DFT results

hydroxylated wurtzite ZnO(101̄0) bearing terminal OH, bridging OH and H₂O at 3.0, 3.0 and 3.0 per nm² respectively, C atom (in C5H5Mg; bonded to H, 2 C and Mg; one of 5 alike) of the adsorbed product of the step O-H* + MgCp2 → O-Mg(C5H5)* + CpH, adsorption density 0.75 nm⁻²; PBEsol ΔSCF on r2SCAN+rVV10 geometries (remark: its lab check passed, but had no case like this; the product may have lower forms); C 1s BE (vs. E_vac of the adsorbate-free surface, one-point calibration to experiment): 288.31 eV
am-Al₂O₃ with a surface OH concentration of 7.2 per nm², C atom (in C2H6In; bonded to 3 H and In; C-In 2.15 Å) of the adsorbed product of the step O-H* + InMe3 → O-InMe2* + CH4, adsorption density 0.90 nm⁻²; PBEsol ΔSCF on r2SCAN+rVV10 geometries (remark: its lab check passed, but had no case like this; one small patch, and a learned potential made the glass; the surface is metastable, as it has a lower form; the product may have lower forms); C 1s BE (vs. E_vac of the adsorbate-free surface, one-point calibration to experiment): 289.53 eV
α-cristobalite SiO₂(101) with a surface Si–CH₃ density of 4.9 nm⁻², surface C atom (bonded to 2 H and Si, and to C of the adsorbate; 0.5 Å below the adsorbate-free surface's top heavy atom) beside reacted CF2 (turned into CHF2 (with H from the slab, on C)), adsorption density 0.61 nm⁻²; r2SCAN ΔSCF on r2SCAN+rVV10 geometries (remark: its lab check passed, but had no case like this; other products may be lower); C 1s BE (vs. E_vac of the adsorbate-free surface, one-point calibration to experiment): 289.55 eV
pristine (1̄11) facet of m-ZrO₂, C atom (bonded to 2 H, C and Al, and to Zr of the surface) of intact adsorbed AlEt3, adsorption density 0.75 nm⁻²; r2SCAN ΔSCF on r2SCAN+rVV10 geometries (remark: its lab check passed, but had no case like this); C 1s BE (vs. E_vac of the adsorbate-free surface, one-point calibration to experiment): 288.60 eV
bare InP (110) substrate, C atom (in C2H6Al; bonded to 3 H and Al; C-Al 1.95 Å) of the adsorbed product of the step AlMe3 → AlMe2* + Me*, adsorption density 0.68 nm⁻²; HSE06 ΔSCF on r2SCAN+rVV10 geometries (remark: its lab check passed, but had no case like this; the product may have lower forms); C 1s BE (vs. E_vac of the adsorbate-free surface, one-point calibration to experiment): 288.27 eV
W(110)/monoclinic HfO₂(010)/W(110) stack, added C atom (bonded to 3 W at 2.09 to 2.21 Å and 2 Hf at 2.23 to 2.38 Å; 1.4 Å outside the electrode's outer plane) at C on O's site (1.4 Å outside the electrode's outer plane) in a stack; PBEsol ΔSCF on r2SCAN geometries (remark: atoms' shifts narrowly missed their lab check; one small model of the interface; atoms move off their sites; the oxide's binding energies are probably too high); C 1s CEBE (zero at EF, scale calibrated to one measured line): 282.87 eV
bare Cu(111), C atom (bonded to 3 H and N; one of 4 alike) of intact adsorbed Zr(NEtMe)4, coverage 0.67 per nm²; PBEsol ΔSCF on r2SCAN+rVV10 geometries (remark: its lab check passed, but had no case like this); BE(C 1s) relative to the Fermi edge with single-line experimental calibration: 285.21 eV
hydroxylated anatase TiO₂(001) at a terminal OH coverage of 4.7 nm⁻², C atom (bonded to 3 H and C) of intact adsorbed EtOH, adsorption density 0.78 nm⁻²; r2SCAN ΔSCF on r2SCAN+rVV10 geometries (remark: the real surface's full reconstruction is left out); C 1s BE (vs. E_vac of the adsorbate-free surface, one-point calibration to experiment): 290.48 eV
bare Ru(0001), C atom (bonded to H and 2 C, and to Ru of the surface; C-C 1.44 to 1.48 Å, C-surface Ru 2.17 Å; one of 2 alike) of intact adsorbed Mo(C6H6)2, coverage 0.99 per nm²; RPBE ΔSCF on r2SCAN+rVV10 geometries (remark: its lab check passed, but had no case like this; partly dissociated, with a bond stretched by over 18%; at best metastable, as a reacted form is lower); BE(C 1s) relative to the Fermi edge with single-line experimental calibration: 283.85 eV
clean Al(111), C atom (bonded to H and 2 C) of intact adsorbed hexafluoroacetylacetone (enol), adsorption density 0.91 nm⁻²; RPBE ΔSCF on r2SCAN+rVV10 geometries (remark: its lab check passed, but had no case like this); BE(C 1s) relative to the Fermi edge with single-line experimental calibration: 284.45 eV
fluorine-passivated Si(100)-2×1 surface with a single F on every dimer atom, C atom (bonded to 3 H and C; one of 2 alike) of intact adsorbed AlMe2(OiPr), adsorption density 0.85 nm⁻²; HSE06 ΔSCF on r2SCAN+rVV10 geometries (remark: its lab check passed, but had no case like this; at best metastable, as a reacted form is lower); C 1s BE (vs. E_vac of the adsorbate-free surface, one-point calibration to experiment): 290.88 eV
clean hexagonal La₂O₃(0001), C atom (in C4F3; bonded to 2 C, and to La of the surface) of reacted hexafluorobutadiene (split into 3 × F (on La) and C4F3 (on La and O)), adsorption density 0.83 nm⁻²; r2SCAN ΔSCF on r2SCAN+rVV10 geometries (remark: its lab check passed, but had no case like this; other products may be lower; a little less sure, as it converged slowly); C 1s BE (vs. E_vac of the adsorbate-free surface, one-point calibration to experiment): 289.17 eV